Computed values

crystal, space group, theory, remark, result
Ba2NiRhZn6, R-3m, r2SCAN meta-GGA, "metallic, and in good metals electrons carry most of the heat", bulk modulus divided by modulus of rigidity 2.54; longitudinal sound velocity 3.72 km s⁻¹; transverse sound velocity 1.89 km s⁻¹; Debye sound velocity vD 2.12 km s⁻¹; Debye temp. 228 K; κ_min 0.54 W/mK
MoW₃, P2/m, r2SCAN meta-GGA, -, mean W Bader volume 16.2 Å^3; mean Mo Bader volume 14.8 Å^3
Co₂GeMn₂Si, Pmc2₁, r2SCAN meta-GGA, -, mean Bader effective charge QB of Mn 0.74 e; mean Bader effective charge QB of Co -0.55 e; mean Bader effective charge QB of Ge -0.42 e; mean Bader effective charge QB of Si 0.04 e
rankinite (Ca₃O₇Si₂), -, r2SCAN meta-GGA, -, slope of Eg versus pressure 44.1 meV/GPa; calculated band-gap deformation potential dE_g/d ln V -4.09 eV; calculated aV (lowest direct gap) -4.09 eV; bulk modulus under hydrostatic loading 92.6 GPa